DFT results

[r2SCAN] amorphous ternary oxide containing gallium and zinc in a mole ratio of 2 to 1, Ga atom (bonded to 4 O and 1 H; to 4 O without the defect; 2.04 Å from the defect) at interstitial H (charge -1; as H on metal; nearest metals Ga at 1.6 Å, Ga at 2.0 Å, Ga at 2.5 Å, Ga at 3.1 Å and Zn at 3.4 Å) (remark: not checked against measurements; a learned potential made the glass; usually not the lowest form at this charge; without the cell's charged background, about 0.2 eV higher per unit of positive charge; with the core hole its sign may differ): initial-state Ga 1s binding-energy shift (relative to its element's mean in the defect-free film) = 0.29 eV, initial-state Ga 1s binding-energy shift (relative to the same atom without the defect) = 0.13 eV